Simulation summary

spin-polarised G0W0 from HSE06 predicts that tetragonal CuCr2O4 (space group I41/amd) (start: HSE06) has a margin from the conduction edge up to the lowest empty d level by G0W0 from HSE06 of 0.00 eV.
r2SCAN meta-GGA predicts that MnIrGa (space group I-4m2) has a formation energy of -0.4 eV per atom.
r2SCAN meta-GGA predicts that La2AgIn (space group Fm-3m) (remark: the magnetic order is undecided) has a largest atomic moment of 0.09 μB, a magnetisation of 0.04 T, a size of the spin polarisation at Fermi level of 45 % and a lead of parallel spins over the best other order of 4 meV per magnetic atom.
r2SCAN+U predicts that CuFeO3 (space group R-3) has a swelling on filling with Li of 5.7 %, a mean voltage on filling with Li of 2.51 V, a mean binding energy of Li in the voids of 2.51 eV per atom, a Li atoms taken up per formula unit of 0.5 and an energy above rivals once filled with Li of 126 meV per atom.